Relaxed structures from a DFT study of MgCp2 adsorbed on bare Ir(111)

They can include metastable forms and reference structures, such as a clean host or a free molecule. Learned potentials proposed many of the starting structures, and made any amorphous part.

A slab (C10H10Ir64Mg), relaxed in r2SCAN+rVV10 with the first 32 atoms held:
85
Lattice="10.8437 0 0 -5.4218 9.3909 0 0 0 28" pbc="T T F"
Ir 0 1.565 5
Ir 2.711 1.565 5
Ir 5.422 1.565 5
Ir 8.133 1.565 5
Ir -1.355 3.913 5
Ir 1.355 3.913 5
Ir 4.066 3.913 5
Ir 6.777 3.913 5
Ir -2.711 6.261 5
Ir 0 6.261 5
Ir 2.711 6.261 5
Ir 5.422 6.261 5
Ir -4.066 8.608 5
Ir -1.355 8.608 5
Ir 1.355 8.608 5
Ir 4.066 8.608 5
Ir 1.355 0.783 7.213
Ir 4.066 0.783 7.213
Ir 6.777 0.783 7.213
Ir 9.488 0.783 7.213
Ir 0 3.13 7.213
Ir 2.711 3.13 7.213
Ir 5.422 3.13 7.213
Ir 8.133 3.13 7.213
Ir -1.355 5.478 7.213
Ir 1.355 5.478 7.213
Ir 4.066 5.478 7.213
Ir 6.777 5.478 7.213
Ir -2.711 7.826 7.213
Ir 0 7.826 7.213
Ir 2.711 7.826 7.213
Ir 5.422 7.826 7.213
Ir 5.431 0.015 9.384
Ir 1.363 2.342 9.392
Ir 9.489 2.342 9.382
Ir 4.079 2.363 9.408
Ir 6.782 2.361 9.406
Ir 0.006 4.688 9.394
Ir 2.736 4.686 9.415
Ir 5.428 4.691 9.424
Ir 8.12 4.679 9.408
Ir -1.36 7.03 9.382
Ir 1.378 7.032 9.383
Ir 4.081 7.03 9.398
Ir 6.774 7.027 9.397
Ir -5.415 9.385 9.38
Ir -2.705 9.388 9.389
Ir 2.719 9.389 9.409
Ir 5.417 1.525 11.541
Ir -2.673 6.275 11.54
Ir 2.672 6.276 11.549
Ir 2.694 1.549 11.557
Ir 0.009 1.56 11.566
Ir 8.158 1.565 11.578
Ir -1.333 3.897 11.561
Ir 1.333 3.899 11.56
Ir -0.004 6.264 11.56
Ir 5.427 6.293 11.624
Ir -4.059 8.618 11.557
Ir -1.353 8.602 11.558
Ir 1.322 8.591 11.57
Ir 4.096 8.609 11.571
Ir 4.035 3.906 11.748
Ir 6.809 3.904 11.748
C 4.228 4.819 13.743
C 6.59 4.836 13.746
C 5.405 5.733 13.663
C 4.676 3.46 13.788
C 6.162 3.473 13.792
Mg 2.737 9.239 13.825
H 3.272 5.15 14.131
H 7.543 5.183 14.126
H 4.111 2.644 14.22
H 6.74 2.669 14.226
H 5.4 6.627 14.283
H 1.009 7.615 15.73
C 7.001 0.378 15.781
H 6.04 0.873 15.762
C 8.272 1.008 15.841
C 3.179 8.129 15.832
C 1.783 8.367 15.773
H 10.329 0.151 15.926
H 8.459 2.072 15.882
H 3.655 7.16 15.867
C 3.84 9.384 15.873

A slab (C10H10Ir64Mg), relaxed in rev-vdW-DF2 with the first 32 atoms held:
85
Lattice="10.9141 0 0 -5.4571 9.4519 0 0 0 28.182" pbc="T T F"
Ir 0 1.575 5.033
Ir 2.729 1.575 5.033
Ir 5.457 1.575 5.033
Ir 8.186 1.575 5.033
Ir -1.364 3.938 5.033
Ir 1.364 3.938 5.033
Ir 4.092 3.938 5.033
Ir 6.821 3.938 5.033
Ir -2.729 6.302 5.033
Ir 0 6.302 5.033
Ir 2.729 6.302 5.033
Ir 5.457 6.302 5.033
Ir -4.092 8.664 5.033
Ir -1.364 8.664 5.033
Ir 1.364 8.664 5.033
Ir 4.092 8.664 5.033
Ir 1.364 0.788 7.26
Ir 4.092 0.788 7.26
Ir 6.821 0.788 7.26
Ir 9.55 0.788 7.26
Ir 0 3.15 7.26
Ir 2.729 3.15 7.26
Ir 5.457 3.15 7.26
Ir 8.186 3.15 7.26
Ir -1.364 5.514 7.26
Ir 1.364 5.514 7.26
Ir 4.092 5.514 7.26
Ir 6.821 5.514 7.26
Ir -2.729 7.877 7.26
Ir 0 7.877 7.26
Ir 2.729 7.877 7.26
Ir 5.457 7.877 7.26
Ir 5.465 0.014 9.444
Ir 9.55 2.358 9.445
Ir -1.369 7.077 9.442
Ir 1.384 7.079 9.444
Ir -5.452 9.447 9.442
Ir -2.723 9.45 9.449
Ir 1.371 2.358 9.452
Ir 4.104 2.379 9.469
Ir 6.825 2.377 9.468
Ir 0.005 4.719 9.454
Ir 2.753 4.717 9.476
Ir 5.462 4.721 9.486
Ir 8.172 4.71 9.47
Ir 4.107 7.076 9.46
Ir 6.817 7.073 9.459
Ir 2.736 9.45 9.468
Ir 5.451 1.535 11.616
Ir 0.009 1.571 11.642
Ir 2.711 1.56 11.632
Ir -1.342 3.924 11.637
Ir 1.341 3.926 11.636
Ir -2.691 6.318 11.617
Ir -0.005 6.305 11.635
Ir 2.689 6.318 11.625
Ir 1.331 8.648 11.646
Ir -4.086 8.674 11.633
Ir -1.363 8.659 11.633
Ir 4.12 8.666 11.646
Ir 8.21 1.574 11.653
Ir 5.461 6.335 11.698
Ir 4.061 3.932 11.818
Ir 6.853 3.931 11.818
C 5.44 5.76 13.745
C 4.26 4.844 13.824
C 6.629 4.862 13.826
C 4.711 3.48 13.869
C 6.2 3.494 13.871
Mg 2.746 9.301 13.916
H 3.3 5.177 14.222
H 7.587 5.211 14.216
H 4.142 2.659 14.308
H 6.781 2.686 14.314
H 5.437 6.66 14.37
C 7.09 0.39 15.912
H 6.127 0.897 15.919
C 8.372 1.012 15.942
H 1.041 7.681 15.882
C 3.227 8.183 15.927
C 1.826 8.433 15.901
H 10.435 0.136 15.976
H 8.57 2.081 15.977
H 3.699 7.204 15.953
C 3.9 9.437 15.95

A slab (C10H10Ir64Mg), relaxed in vdW-DF2 with the first 32 atoms held:
85
Lattice="11.2731 0 0 -5.6365 9.7628 0 0 0 29.1088" pbc="T T F"
Ir 0 1.627 5.198
Ir 2.818 1.627 5.198
Ir 5.637 1.627 5.198
Ir 8.455 1.627 5.198
Ir -1.409 4.068 5.198
Ir 1.409 4.068 5.198
Ir 4.227 4.068 5.198
Ir 7.045 4.068 5.198
Ir -2.818 6.509 5.198
Ir 0 6.509 5.198
Ir 2.818 6.509 5.198
Ir 5.637 6.509 5.198
Ir -4.227 8.949 5.198
Ir -1.409 8.949 5.198
Ir 1.409 8.949 5.198
Ir 4.227 8.949 5.198
Ir 1.409 0.814 7.499
Ir 4.227 0.814 7.499
Ir 7.045 0.814 7.499
Ir 9.864 0.814 7.499
Ir 0 3.254 7.499
Ir 2.818 3.254 7.499
Ir 5.637 3.254 7.499
Ir 8.455 3.254 7.499
Ir -1.409 5.695 7.499
Ir 1.409 5.695 7.499
Ir 4.227 5.695 7.499
Ir 7.045 5.695 7.499
Ir -2.818 8.136 7.499
Ir 0 8.136 7.499
Ir 2.818 8.136 7.499
Ir 5.637 8.136 7.499
Ir 5.642 0.02 9.742
Ir 9.86 2.437 9.747
Ir -1.419 7.31 9.743
Ir 1.431 7.312 9.741
Ir -5.634 9.759 9.744
Ir 2.82 0 9.752
Ir 8.46 0.001 9.782
Ir 1.415 2.438 9.756
Ir 4.239 2.468 9.786
Ir 7.046 2.464 9.783
Ir 0.002 4.875 9.76
Ir 2.847 4.872 9.789
Ir 5.639 4.882 9.794
Ir 8.431 4.863 9.784
Ir 4.244 7.307 9.77
Ir 7.032 7.303 9.77
Ir 0.009 1.624 12.019
Ir 2.797 1.606 12.013
Ir 5.627 1.572 11.986
Ir 8.48 1.629 12.044
Ir -1.387 4.05 12.018
Ir 1.381 4.054 12.017
Ir -2.773 6.532 11.988
Ir -0.008 6.515 12.012
Ir 2.764 6.53 11.994
Ir -1.408 8.941 12.01
Ir 1.364 8.927 12.033
Ir -4.224 8.963 12.014
Ir 4.258 8.952 12.037
Ir 5.637 6.548 12.106
Ir 4.186 4.055 12.233
Ir 7.085 4.055 12.237
C 5.611 5.938 14.217
C 4.433 5.018 14.323
C 6.802 5.041 14.329
Mg 2.823 9.632 14.304
C 4.887 3.663 14.383
C 6.376 3.68 14.386
H 3.469 5.352 14.68
H 7.76 5.396 14.679
H 4.319 2.84 14.792
H 6.958 2.873 14.803
H 5.603 6.848 14.81
C 7.348 0.426 16.34
H 1.054 8.05 16.286
C 3.253 8.472 16.343
C 1.858 8.77 16.313
H 10.679 0.055 16.43
H 6.41 0.961 16.353
C 8.653 1.006 16.384
H 8.883 2.06 16.437
H 3.689 7.484 16.36
C 3.97 9.706 16.387
